RbAu<sub>3</sub>Se<sub>2</sub> (P-3m1, trigonal) / DFT-r2SCAN / bulk elastic modulus: 15 GPa